{"formula": "Nb4MoSb4", "sg": "I4/m", "xc": "r²SCAN", "mean Nb Bader volume [Å^3]": 16.1, "mean Mo Bader volume [Å^3]": 18.1, "mean Sb Bader volume [Å^3]": 27.2}
{"formula": "LiTbGe", "sg": "P-62m", "xc": "r²SCAN", "interband imaginary permittivity ε″ at 0.5 eV": 14, "interband imaginary permittivity ε″ at 0.75 eV": 9.3, "interband imaginary permittivity ε″ at 1 eV": 10, "interband imaginary permittivity ε″ at 1.25 eV": 14, "interband imaginary permittivity ε″ at 1.5 eV": 16, "interband imaginary permittivity ε″ at 2 eV": 21}
{"formula": "CaIn₆", "sg": "P4/nbm", "xc": "r²SCAN", "plasma frequency ω_p [eV]": 4.02, "Fermi-surface rms average of v_F [×10⁵ m/s]": 6.74, "resistivity–mean free path product (ρλ) [×10⁻¹⁶ Ω m²]": 21.8, "smallest principal plasma frequency [eV]": 3.48, "maximum Drude plasma frequency [eV]": 4.26, "figure of merit ρλ along the optimal transport axis [×10⁻¹⁶ Ω m²]": 19.4}
{"formula": "LaBr2Cl", "sg": "P21/m", "xc": "r2SCAN+rVV10", "occupied Cl 3p band center relative to the valence band maximum [eV]": -2.22}
{"formula": "Hg₂HfCl₅", "sg": "P-1", "xc": "r2SCAN+rVV10", "cell volume per atom [Å^3/atom]": 27.9}
{"formula": "BaSr₄Ca₈", "sg": "C2/m", "xc": "r²SCAN", "remark": "metallic, and in good metals electrons carry most of the heat", "Pugh ratio (K/G)": 2.22, "longitudinal sound velocity [km s⁻¹]": 3.30, "shear-wave speed c_s [km s⁻¹]": 1.75, "mean acoustic wave velocity [km s⁻¹]": 1.95, "Debye temp. [K]": 159, "κ_ph,min [W/m·K]": 0.28}
{"formula": "PtCrO₄", "sg": "I4₁md", "xc": "r²SCAN", "mean Pt Bader volume [Å^3]": 11.9, "mean Cr Bader volume [Å^3]": 7.0, "mean O Bader volume [Å^3]": 10.5}
{"formula": "Y2GeSi", "sg": "P21/m", "xc": "r²SCAN", "Bader partial charge averaged over Y sites [e]": 1.52, "Bader partial charge averaged over Ge sites [e]": -1.54, "Bader partial charge averaged over Si sites [e]": -1.50}
{"formula": "KNaCmTaO5", "sg": "P4/nmm", "xc": "r²SCAN", "cell volume per atom [Å^3/atom]": 15.0}
{"formula": "Rb₂NpNb₃O₁₂", "sg": "R-3m", "xc": "r2SCAN + SOC", "SOC-induced valence-band spin splitting [meV]": 0.00, "valence-band spin-splitting constant [eV Å]": 0.00, "magnitude of the conduction-band spin splitting [meV]": 0.00, "conduction-band spin-splitting coefficient α [eV Å]": 0.00}
{"formula": "ordered CdBr₁.₅Cl₀.₅", "sg": "Pm", "xc": "r2SCAN+rVV10", "mean Cd Bader volume [Å^3]": 16.6, "mean Br Bader volume [Å^3]": 34.3, "mean Cl Bader volume [Å^3]": 30.3}
{"formula": "KMnBr2F", "sg": "P4/mmm", "xc": "HSE", "calculated band gap [eV]": 5.05}
{"formula": "La2IrCuGe4", "sg": "Amm2", "xc": "r²SCAN", "unscreened intraband plasma energy [eV]": 3.46, "minimum unscreened plasma energy over polarizations [eV]": 2.08, "lowest bulk plasmon energy [eV]": 15.27, "−ε_1/ε_2 at 633 nm": 0.01, "absorptance averaged over the solar spectrum in the opaque limit [%]": 45, "luminous transmittance T_lum for a 10 nm thin film [%]": 30}
{"formula": "Ca4Pd", "sg": "I41/amd", "xc": "r²SCAN", "shear elastic modulus [GPa]": 13.6, "modulus of elasticity in tension [GPa]": 34.6, "Poisson ratio (ν)": 0.27, "ρ_calc [g/cc]": 2.50, "bulk modulus (K) [GPa]": 25.0, "elastic anisotropy index Aᵁ": 0.14}
{"formula": "VNi₆Ge", "sg": "P4/mmm", "xc": "r²SCAN", "unscreened intraband plasma energy [eV]": 2.52, "minimum unscreened plasma energy over polarizations [eV]": 2.36, "lowest bulk plasmon energy [eV]": 16.42, "−ε_1/ε_2 at 633 nm": 0.30, "absorptance averaged over the solar spectrum in the opaque limit [%]": 33, "luminous transmittance T_lum for a 10 nm thin film [%]": 14}
{"formula": "CaNiGa₂", "sg": "Cmcm", "xc": "r²SCAN", "bandwidth of hyperbolic dispersion [eV]": 0.00, "mean imaginary part of the interband dielectric function from 800 to 2500 nm": 30}
{"formula": "Ba2CuIrO6", "sg": "I4/mmm", "xc": "r²SCAN", "m_h (∥ ab) [m_0]": 3.8, "hole effective mass along the c axis [m_0]": 20}
{"formula": "Hf₅PdSb₃", "sg": "P6₃/mcm", "xc": "r²SCAN", "Fermi-level density of states g(E_F) in the presence of SOC [per eV per atom]": 0.59}
{"formula": "Ag14ZnSn", "sg": "Amm2", "xc": "r²SCAN", "maximum ρλ over the transport axes [×10⁻¹⁶ Ω m²]": 15.0}
{"formula": "La2RhCu", "sg": "Amm2", "xc": "r²SCAN", "unscreened intraband plasma energy [eV]": 4.19, "minimum unscreened plasma energy over polarizations [eV]": 3.64, "lowest bulk plasmon energy [eV]": 10.40, "−ε_1/ε_2 at 633 nm": 0.16, "absorptance averaged over the solar spectrum in the opaque limit [%]": 42, "luminous transmittance T_lum for a 10 nm thin film [%]": 26}
{"formula": "BaCu2O4", "sg": "I41/a", "xc": "r²SCAN", "conduction-band effective mass parallel to the ab plane [m_0]": 14, "electron effective mass along c [m_0]": 14}
{"formula": "SrAgScS₃", "sg": "P2₁/m", "xc": "r²SCAN", "electron effective mass m_n* (density of states) [m_0]": 0.72, "N_c at 300 K [cm^-3]": 1.5e+19, "ΔE to next CB [eV]": 0.39, "hole mass [m_0]": 0.86, "m_h* (DOS) [m_0]": 1.3, "N_v at 300 K [cm^-3]": 3.6e+19}
{"formula": "LaCoRhAs2", "sg": "P4/nmm", "xc": "r²SCAN", "unscreened intraband plasma energy [eV]": 3.15, "minimum unscreened plasma energy over polarizations [eV]": 2.34, "lowest bulk plasmon energy [eV]": 16.55, "absorptance averaged over the solar spectrum in the opaque limit [%]": 49, "luminous transmittance T_lum for a 10 nm thin film [%]": 32, "bandwidth of hyperbolic dispersion [eV]": 0.00}
{"formula": "Cr₂RhIr", "sg": "I4/mmm", "xc": "r²SCAN", "E_f [eV atom⁻¹]": -0.20}